## Ba₂Ag₄Bi₃Sb (C222), Ge atom occupying a Bi lattice site (GeBi) (5-fold site), 1 in 9
DFT-LDA results
remark: doubtful: it includes the strain energy of another functional's geometry
substitution energy: 0.0 eV

## LaYAuSi₃ (Fmmm), neutral Si self-interstitial (Siᵢ), 24-atom cell
r2SCAN+SOC results
DOS near E_F (about ±0.4 eV): 0.307 states/eV per atom

## La2Ir4CuP3 (P-4m2), Lu substituting for La, 1 in 6
r2SCAN meta-GGA results
DOS near E_F (about ±0.4 eV): 0.359 states/eV per atom

## Pt₆Zn₈Al (R3̄)
DFT-LDA results
DOS near E_F (about ±0.4 eV): 0.370 states/eV per atom

## Sc2Mn2CSi2 (I4/mmm), (100) surface, 5.7 Å film
HSE06 hybrid DFT results
DOS near E_F (about ±0.2 eV): 0.366 states/eV per atom
spin polarization near E_F: 21.07 %
highest spin moment of any atom: 3.542 Bohr magnetons

## ordered Sn₀.₅Ge₀.₅N (Ima2)
HISS results
calculated largest gap near E_F: 1.613 eV
calculated E_LUMO − E_HOMO: 1.613 eV

## Fe₃Co₂Ni₃ (P4mm)
r2SCAN meta-GGA results
remark: without LO-TO splitting
top zone-centre optical mode: 313 cm-1

## ScPd14Zn (P4/mmm), neutral Pd vacancy (site 2 of 5), 32-atom cell, from the pure elements
DFT (PBEsol) results
formation energy: 1.2 eV

## Pt₂PdNi₃ (P3m1)
PET-OMat-S (machine-learned potential) results
volume: 13 Å³ per atom

## Na₂LiCoH₆ (112̄0) surface (P3̄m1), 7.5 Å film
DFT (PBEsol) results
electron affinity χ: 2.9 eV

## CuZnGaS₃ (Cm)
PET-OMat-S (machine-learned potential) results
volume: 20 Å³ per atom

## PtNi₃Al₄ (I4/mmm), Sn atom occupying an Al lattice site (SnAl), 1 in 16
r2SCAN meta-GGA results
substitution energy: 1.9 eV

## CoSi₄ (P3₁21), neutral Si vacancy (VSi) (site 3 of 3), 30-atom cell, Si-rich
PET-OMAD-S (machine-learned potential) results
formation energy: 1.9 eV

## K2SiAs2 (Ibam), Se substituting for As, 1 in 12
PBEsol+D3(BJ) results
remark: doubtful: it includes the strain energy of another functional's geometry
substitution energy: -0.1 eV

## TiNi₄Cu₃ (100) surface (I4/mmm), 7.3 Å film
HSE06 hybrid DFT results
calculated VBM–CBM gap: 0.0 eV

## NaNi₂In₂ (P1̄)
HSE06 hybrid DFT results
Debye temperature from elastic wave velocities: 217.6 K

## CsKAgSb (110) surface (Ama2), 12.8 Å film
HISS results
electron affinity χ: 2.7 eV

## BaAg2Zn2 (I4/mmm)
PET-MAD-S 1.6 (machine-learned potential) results
heat of formation: -0.2 eV per atom

## Mg2CrMn3S8 (R-3m), P substituting for S (next to 1 Mg and 3 Mn), 1 in 16
r2SCAN meta-GGA results
substitution energy: 1.4 eV

## nickel carbodiimide (Cmcm), As atom occupying a N lattice site (AsN), 1 in 16
HSE06 hybrid DFT results
calculated E_LUMO − E_HOMO: 1.757 eV
total spin moment m_s of the cell: 0.000 Bohr magnetons
highest spin moment of any atom: 1.633 Bohr magnetons

## triiron silicide (Fm3̄m), Ta atom occupying a Fe lattice site (TaFe) (next to 4 Fe and 4 Si), 1 in 24
r2SCAN meta-GGA results
substitution energy: 0.6 eV

## Ba₂Ag₆In (P3̄m1)
r2SCAN meta-GGA results
DOS near E_F (about ±0.2 eV): 0.430 states/eV per atom

## MnNi₂Cu (I4/mmm)
r2SCAN meta-GGA results
remark: without LO-TO splitting
top zone-centre optical mode: 278 cm-1

## ordered Zr₀.₅Ti₀.₅I₂, vanadium atom occupying a Zr lattice site in a sheet, 1 in 6
DFT (PBEsol) results
ionization potential: 3.9 eV